Computed values

[DFT (r2SCAN)] BaMgAu₂Zn, (100)-oriented film, thickness ~9 Å, Cd replacing the outermost Au atoms: work function = 3.1 eV
[DFT-PBEsol] rhombohedral Fe₃CoNi₃ (112̄0) (space group R3m, #160), 3.7 Å slab: work function = 4.4 eV
[r2SCAN+SOC] trigonal TaTi₂C₃ (112̄0) (space group P3̄m1, #164), 9.2 Å slab: work function = 3.9 eV
[HSE03] hexagonal HfCu₂Al (101̄0) (space group P6₃/mmc, #194), 7.2 Å slab: work function = 3.9 eV
[DFT-PBEsol] YbCuBi (space group P63mc), (10-10) surface, 11.9 Å film: work function = 4.2 eV
[HISS] Ru₂Co₅, (0001)-oriented film, ≈14-Å-thick layer, film plane {111} in the underlying cubic frame (remark: doubtful): work function = 5.8 eV
[DFT-PBEsol] tetragonal BaGa (100) (space group I4/mmm, #139), 3.7 Å slab: work function = 3.5 eV
[hybrid DFT (HSE06)] tetragonal Mg₂Rh₃In (110) (space group P4/mmm, #123), 8.9 Å slab: work function = 4.4 eV
[DFT (LDA)] WRu5, (10-10) film, about 8 Å thick ({11-20} on the underlying hexagonal axes), with Ir for the outermost Ru: work function = 4.8 eV
[DFT-PBEsol] monoclinic NiCu₂Sn₄ (001) (space group C2/m, #12), 10.3 Å slab: work function = 4.3 eV
[DFT (r2SCAN)] Ca₃Mg₂In₂, (001)-oriented film, about 10 Å thick, orientation given in the ordered crystal's axes, with barium in place of the outermost calcium: work function = 2.1 eV
[DFT-PBEsol] monoclinic Fe₃Pt₄Ni₂ (100) (space group C2/m, #12), 11.8 Å slab: work function = 4.7 eV